DFT results

| formula | symmetry | case | functional | remark | result |
|---|---|---|---|---|---|
| WFe$_6$Ir | P4/mmm | - | OFR2 | - | average DOS within approximately ±0.2 eV of the Fermi level 0.794 states/eV per atom; spin polarization ratio near the Fermi energy -2.53 %; largest on-site spin moment 2.698 Bohr magnetons |
| Sr$_4$Si$_3$O$_{10}$ | I4/mmm | - | SevenNet-0 (machine-learned potential) | - | polycrystalline shear modulus in the Voigt-Reuss-Hill approximation 95.41 GPa; Hill Young's modulus E$_H$ 236.8 GPa; stiffness matrix element C11 246.2 GPa; stiffness matrix element C12 106.5 GPa; stiffness matrix element C13 106.5 GPa; stiffness matrix element C33 240.0 GPa |
| ScZn$_3$AlO$_6$ | R3m | pressurized to 4.5 GPa | M08-SO | - | computed energy band gap 6.7 eV |
| YSc4GaN6 | P2/m | +1.5% uniaxial strain along [100] | DFT (PBEsol) | doubtful: the gap is so narrow that the bands may be inverted | average electron effective mass 0.18 m_0 |
| ZnN6 | C2 | +2.4% biaxial strain in the (010) plane | DFT (PBEsol) | - | orientationally averaged effective hole mass (harmonic average) 1.865 m_0; strain-induced change in total energy 0.922 meV/atom; ⟨σ$_∥$⟩ (tension positive) 0.656 GPa |
| Li$_3$SbSSe$_3$ | R3m | - | hybrid DFT (HSE06) | doubtful | orientationally averaged effective hole mass (harmonic average) 1.740 m_0 |
| AlW3 | Immm | - | PET-OMAD-S (machine-learned potential) | - | formation energy 0.1 eV per atom |
| NaLiMgZrSe$_4$ | P2/m | [100] axis strained uniaxially by -1% | DFT (r2SCAN) | - | atomic volume 22 Å3/atom |
| Sr3Cu2Fe2O5S2 | I4/mmm | - | DFT (r2SCAN) | - | average DOS within approximately ±0.4 eV of the Fermi level 0.223 states/eV per atom; spin polarization ratio near the Fermi energy -46.41 %; largest on-site spin moment 3.950 Bohr magnetons |
| KBiCl$_6$ | R$\bar{3}$m | - | hybrid DFT (HSE06) | - | crystallographic density D$_x$ 2.726 g/cc; average distance from each atom to its closest neighbor 2.661 angstrom; lattice parameter a 7.081 angstrom; unit-cell edge length c 19.39 angstrom; average nearest-neighbor distance at the 12-coordinate K site 3.968 angstrom |
| BaSr$_2$Mg$_3$O$_6$ | C2 | shear strain of +1.5% between the [100] and [010] directions | vdW-DF2 | - | average electron effective mass 0.41 m_0 |
| Ba$_2$SrLu$_4$O$_9$ | R32 | pressurized to 5 GPa | DFT (r2SCAN) | - | computed energy band gap 3.6 eV |